Computed values

ScAl2N3 in Cm, uniaxially strained by +2.4% along [100] by SevenNet-0 (machine-learned potential) => volume 12 Å³ per atom